With r²SCAN + transition-state theory, we obtain for hydrogen interstitial (H_i) in low-density amorphous InGaZnO$_4$, density 5.53 g/cc (structure 6, 168 atoms per cell) (remark: a learned potential made the glass; the activation energy is too high, to judge by measurements) an activation energy of the defect diffusion coefficient, charge +1, 100–400 °C of 1.24 eV and a log10 of the Arrhenius prefactor of the diffusivity in cm²/s for charge +1 between 100 and 400 °C of -3.1.